Sc₆Sn₂N in P3̄m1 by BEEF-vdW → V/N 20.3 A^3/atom
SrPdTl in P6̄2m by AM05 → formation energy per atom -0.50 eV/atom
Chevrel-phase Mo₃S₄, uniaxial [11̄00] strain of -2.25%, laterally clamped by non-SCC DFTB+LJ (tight binding) (remark: doubtful: it relaxed to a cell whose proportions differ from the given one's by over 8%) → calculated bandgap energy 0.04 eV [measured: unstrained Mo3S4 (Mo6PbS8 type, R-3): band gap 0 eV (a metal, no gap)]
beta-HgS in F4̄3m by WC → formation energy per atom -0.20 eV/atom [measured: formation enthalpy -53.6 kJ/mol, or -0.278 eV/atom (metacinnabar, 298.15 K)]
SnGe2SeTe2 in Cm, -1.5% uniaxial strain along [010] by DFT-LDA → V/N 26.0 A^3/atom
Sn7C6Si in R3m by DFT (PBEsol) → formation energy per atom 0.91 eV/atom
TaFeTe₂ in P3m1, uud state by rVV10 → net magnetization 0.08 μB/atom
C₇Cl₅N in Pc by r2SCAN+D3(BJ) → V/N 18.2 A^3/atom
W2MoCrN4 in P-62m by DFT (PBEsol) → V/N 9.4 A^3/atom
Mg₂Sc₆O in Fm3̄m, -4.5% (110) biaxial strain by revTPSS → electronic DOS in a window of about ±0.2 eV centered on the Fermi energy 1.064 states/eV per atom
Cr₃Se₄ in R3̄, cell parameters taken from Mo₃Se₄ by PBEsol+DMFT → largest long-lived d-shell local moment in the paramagnetic state 0.413 μB, largest equal-time local magnetic moment of any d shell 2.007 μB
Mg₄Ni₃In in P4/mmm by DFT (PBEsol) → electronic DOS in a window of about ±0.2 eV centered on the Fermi energy 0.456 states/eV per atom
ScPd6Sb in P4/mmm, +1.2% biaxial strain in the (100) plane by r2SCAN meta-GGA → V/N 16.2 A^3/atom
ordered Si₀.₅Sn₀.₂₅Ge₀.₂₅ in C2/m by BLYP → Fermi-surface average of vF 8.336 10⁵ m/s
AlB₅N₄P₂ in P6̄m2 by r2SCAN+rVV10 (remark: doubtful) → formation energy per atom -0.13 eV/atom
SnPbGe₄Si₁₀ in Amm2 by HSE06 hybrid DFT → calculated bandgap energy 0.96 eV
CaLaAuCu in F4̄3m by r2SCAN meta-GGA (remark: without LO-TO splitting) → highest-frequency Γ mode without LO–TO splitting 176 cm-1
Ba₂CaS₃ in P3̄m1 by HSE06 hybrid DFT → calculated bandgap energy 3.07 eV
ordered K₀.₂₅Rb₀.₇₅LiTe in I4mm by HSE06 hybrid DFT → calculated bandgap energy 3.11 eV
MnCu₄S₅ in I4̄ by optB86b-vdW → electronic DOS in a window of about ±0.2 eV centered on the Fermi energy 0.789 states/eV per atom, spin polarization near EF 7.71 %, highest spin magnetic moment among all atomic sites 2.942 μB
CoPt3Al2 in P4mm by DFT (PBEsol) (remark: doubtful) → spin polarization near EF -33.11 %, highest spin magnetic moment among all atomic sites 0.544 μB
Na₂H₁₆SO₁₂ in P1̄, +2.25% (001) biaxial strain by r2SCAN+D3(BJ) → energy relative to the unstrained structure 1.246 meV atom⁻¹, mean in-plane stress (negative in compression) 1.000 GPa
Sc2HfZr3Zn6 in I4mm, -1% biaxial strain in the (001) plane by HSE06 hybrid DFT → calculated bandgap energy 0.00 eV
ordered Hf₀.₈Zr₀.₂Ag in P4/mmm by HSE06 hybrid DFT → formation energy per atom 0.14 eV/atom
LaAuSe₂ in Pc, cell parameters taken from LaAuS₂ by HSE06 hybrid DFT (remark: doubtful: a control may not isolate what it is meant to, or may not be quite as described) → calculated bandgap energy 2.21 eV
NiAuCuIn in P4₂/mmc by DFT (PBEsol) → electronic DOS in a window of about ±0.4 eV centered on the Fermi energy 0.426 states/eV per atom, ΔE relative to the F4̄3m configuration -3.731 meV atom⁻¹
Cd₃SSe₂ in P3m1 by GW (G0W0@r2SCAN) → calculated minimum direct band gap 1.520 eV
C18H16Cl2N4O2Te2 in P-1 by r2SCAN+rVV10 → formation energy per atom -0.13 eV/atom
LaNiO₆Br in P312 by HISS (remark: not the ground state) → V/N 12.4 A^3/atom
ScFe₄Ga in F4̄3m, spin arrangement: tetrahedral by DFT (PBEsol) → mean nearest-neighbor separation 2.498 Å
AgCdF3 in Pm-3m by RPA@r2SCAN → formation energy per atom -1.68 eV/atom
CF₄ phase II, under 0.5 GPa by rVV10 → electron effective mass m* 0.66 mₑ